Calculated properties

crystal & case & theory & remark & vertical ionization energy from occupied level 7 (counted from the HOMO, degenerate levels as one) [eV] & vertical ionization energy from occupied level 8 (counted from the HOMO, degenerate levels as one) [eV] & vertical ionization energy from occupied level 9 (counted from the HOMO, degenerate levels as one) [eV] & vertical ionization energy from occupied level 10 (counted from the HOMO, degenerate levels as one) [eV] & vertical ionization energy from occupied level 11 (counted from the HOMO, degenerate levels as one) [eV] & vertical ionization energy from occupied level 12 (counted from the HOMO, degenerate levels as one) [eV] \\
\hline
gaseous W(CO)5(NH3) & name: amminepentacarbonyltungsten & G0W0@ωB97X-D3(BJ)//ωB97X-D3(BJ) & not checked against measurements & 15.1 & 15.3 & 15.6 & 16.1 & 17.7 & 18.4 \\
gaseous MoCpF & name: (cyclopentadienyl)fluoromolybdenum & G0W0@ωB97X-D3(BJ)//ωB97X-D3(BJ) & not checked against measurements & 13.5 & 13.6 & 13.6 & 13.8 & 14.5 & 14.5 \\
gaseous SiCl2(OH) & name: dichloro(hydroxo)silicon & G0W0@ωB97X-D3(BJ)//ωB97X-D3(BJ) & not checked against measurements & 13.9 & 13.9 & 14.5 & 14.9 & 16.3 & 16.7 \\
gaseous FeCl2(CO)4 & name: tetracarbonyldichloroiron & G0W0@ωB97X-D3(BJ)//ωB97X-D3(BJ) & not checked against measurements & 15.9 & 16.1 & 17.5 & 17.8 & 18.2 & 20.3 \\